DFT results

We ran r2SCAN+rVV10 on a loss peak (mostly the antisymmetric deformation of CH3 bonded to Si; the lower in wavenumber of 2 such) in the infrared difference spectrum (after less before, reacting groups only, field normal to the surface, 20 cm-1 line width) of the step O-SiMe3* + ZnEt2 → O-ZnEt* + SiMe3Et (earlier: SiMe3(NMe2) binds at O-H and loses NMe2 as HNMe2) on α-cristobalite SiO2(101) surface with 4.9 single silanol groups per nm² (simulation cell of 1.6 nm²) (remark: not checked against measurements; the product may have lower forms) and found that its infrared intensity lost (per cell, as that of one line of the same height) is 1.7 km/mol.
We ran r2SCAN+rVV10 on a loss peak (mostly the Si-H stretch of SiH bonded to three Si) in the infrared difference spectrum (after less before, reacting groups only, field normal to the surface, 20 cm-1 line width) of the step Br* + H* → HBr(g) (at the two atoms of one dimer (Si-Br and Si-H)) on (001)-oriented silicon (2×1 surface, bare apart from the active site) (simulation cell of 2.4 nm²) (remark: not checked against measurements; the product may have lower forms) and found that its infrared intensity lost (per cell, as that of one line of the same height) is 11 km/mol.
We ran r2SCAN+rVV10 on a loss peak (mostly the symmetric N-H stretch of NH2 bonded to two Ru) in the infrared difference spectrum (after less before, reacting groups only, field normal to the surface, 20 cm-1 line width) of the step NH2* → NH* + H* (earlier: NH2 is adsorbed alone) on clean Ru(0001) (simulation cell of 1.0 nm²) (remark: not checked against measurements; the product may have lower forms) and found that its infrared intensity lost (per cell, as that of one line of the same height) is 1.8 km/mol.
We ran r2SCAN+rVV10 on a loss peak (mostly the umbrella of CH3 bonded to Si) in the infrared difference spectrum (after less before, reacting groups only, field normal to the surface, 20 cm-1 line width) of the step O-SiMe3* + TiCl4 → O-TiCl3* + SiMe3Cl (earlier: SiMe3(NMe2) binds at O-H and loses NMe2 as HNMe2) on hydroxylated α-Al2O3(0001) (15.3 bridging OH/nm²) (simulation cell of 1.4 nm²) (remark: not checked against measurements; the product may have lower forms) and found that its infrared intensity lost (per cell, as that of one line of the same height) is 29 km/mol.
When a loss peak (mostly the twist of NH2 bonded to two Si) in the infrared difference spectrum (after less before, reacting groups only, field normal to the surface, 20 cm-1 line width) of the step N-MoCl4* + NH3 → N-MoCl3(NH2)* + HCl (earlier: MoCl5 binds at N-H and loses Cl as HCl; one surface proton had also moved) on β-phase Si3N4 (0001) surface with areal densities of 6.0 NH2/nm² and 6.0 NH/nm² (simulation cell of 1.5 nm²) is calculated with r2SCAN+rVV10 (remark: not checked against measurements; the product may have lower forms), the infrared intensity lost (per cell, as that of one line of the same height) is 50 km/mol.
We ran r2SCAN+rVV10 on a loss peak (mostly the S-H stretch of weakly hydrogen-bonded SH bonded to three Zn) in the infrared difference spectrum (after less before, reacting groups only, field normal to the surface, 20 cm-1 line width) of the step S-H* + HfCl4 → S-HfCl3* + HCl on sphalerite-type ZnS(110) with a 2:1 mix of molecular and dissociated (SH + H) H2S, totaling one molecule per surface Zn (simulation cell of 1.2 nm²) (remark: not checked against measurements; the product may have lower forms) and found that its infrared intensity lost (per cell, as that of one line of the same height) is 4.1 km/mol.